First-principles data

IrRhCo2 [I-4m2], (100) surface, 3.6 Å film
functional: vdW-DF-cx
work function Φ: 4.67 eV